Tl3PO4 (trithallium phosphate) in P63, no. 173 by DFT-r2SCAN (remark: signs depend on the cell's orientation) → optical-phonon contribution to the Pockels tensor element r33 6.21 pm/V, optical-phonon contribution to the Pockels tensor element r51 -0.61 pm/V, optical-phonon contribution to the Pockels tensor element r13 0.19 pm/V, optical-phonon contribution to the Pockels tensor element r41 -0.23 pm/V
CsICl2 (cesium dichloroiodate) in R-3m, no. 166, at 300 K by r2SCAN+rVV10 → grain-interior phonon thermal conductivity parallel to a at 100 nm grain size 0.51 W m-1 K-1, single-grain lattice thermal conductivity κl (b axis, 100 nm grain) 0.51 W m-1 K-1, lattice thermal conductivity κL of an individual 100 nm crystallite along the c axis 0.93 W m-1 K-1
Al2GeO5 in Cmcm, no. 63, conduction-band electrons by r2SCAN + SOC → Seebeck coefficient at room temperature and a carrier concentration of 1e+18 cm⁻³ -394 μV/K, Seebeck coefficient at room temperature and a carrier concentration of 1e+19 cm⁻³ -204 μV/K, Seebeck coefficient at room temperature and a carrier concentration of 1e+20 cm⁻³ -64 μV/K
hexagonal FeInO3 in P63/mmc by r2SCAN+U and HSE06 → frequency of the highest polar LO mode 661 cm⁻¹
Ba2WS5 in I4mm, no. 107, at 300 K by r2SCAN+rVV10 → a-axis phonon thermal conductivity κph 1.1 W m-1 K-1, κph ∥ b 1.1 W m-1 K-1, lattice thermal conductivity along [001] 0.96 W m-1 K-1
CaNiO3 in P63mc, no. 186 by r2SCAN+U + SOC → intrinsic conductivity per unit relaxation time (σ/τ) at T = 900 K 0.00046 ×10¹⁸ per Ω m s
Na3BiO4 in P2/c, no. 13 by DFT-r2SCAN → rms vibrational amplitude of O in the a direction at 298 K 0.087 Å, root-mean-square displacement of oxygen atoms along b at 298 K 0.085 Å, rms thermal displacement of O atoms parallel to c at 298 K 0.086 Å
Sr5Au2O8 in I4/mmm, no. 139, at 300 K by DFT-r2SCAN → phonon frequency at 50% of cumulative κ_lat (grain size 100 nm) 69 cm⁻¹, phonon frequency at 90% of cumulative κ_lat (grain size 100 nm) 289 cm⁻¹